Formula	Space group	Functional	Remark	ΔH_mix relative to Mo2Pt4NiSi5 (Pm) and W2Pt4NiSi5 (Pm) [meV per atom]
MoWPt4NiSi5	Pm	DFT (LDA)	doubtful: it includes the strain energy of another functional's geometry	-4.407